[HSE06] SnMgNa2S4 (I-4, #82): theoretical bandgap energy = 3.44 eV
[r²SCAN] TiScH3 (R3m, #160): crystallographic density D_x = 3.36 g/cc, decomposition energy (negative if stable) = 67 meV/atom, E_coh = 3.69 eV/atom, N(E_F) = 0.35 per eV per atom
[r²SCAN with independent particles and HSE06's gap, at long wavelengths] Al3AsSeS2 (Pm, #6), gap: HSE06, wavelength: 589, thickness: 500: static refractive index in the independent-particle approximation = 2.38, Δn(ω→0) in the IPA = 0.084
[r²SCAN] PbScK (F-43m, #216): E_form = 0.05 eV/atom
[PBEsol, from the optical spectrum] TlHg2Sr (Fm-3m, #225), wavelength: 532, thickness: 10: plasma frequency ω_p of the free electrons = 6.43 eV
[r²SCAN+rVV10] Ga7Rb (R-3m, #166): largest principal plasma frequency = 2.98 eV, ħω_p,max − ħω_p,min = 2.17 eV
[r²SCAN+rVV10 with independent particles and HSE06's gap, at 589 nm] BaS3 (P-421m, #113): refractive-index anisotropy Δn at 589 nm (when below the direct energy gap) = 0.181, n at 589 nm (for ħω < direct E_g) = 2.53
[r²SCAN] InTeI (P21/c): electron density-of-states effective mass = 1.00 m₀, lightest principal electron mass = 0.40 m₀, largest principal value of the conduction-band effective mass tensor = 2.74 m₀, CB to CB+1 separation ΔE at the CBM k-point = 0.09 eV, hole density-of-states effective mass = 1.72 m₀, smallest principal effective mass of holes = 0.72 m₀
[r²SCAN+D4] NbO2I (Pnma, #62) (remark: without LO-TO splitting): highest Γ-point phonon frequency = 762 cm-1
[r²SCAN] LaLiC (P42/mmc, #131): E_form = 0.01 eV/atom
[r²SCAN, for the best-conducting or the mean polarisation] NiLiSb (P-43m, #215): energy of the lowest-lying plasmon mode for the most conducting or the mean polarization = 15.25 eV
[evGW0 from r²SCAN] MgGa2Te4 (I-4): minimum direct band gap (evGW0) = 2.93 eV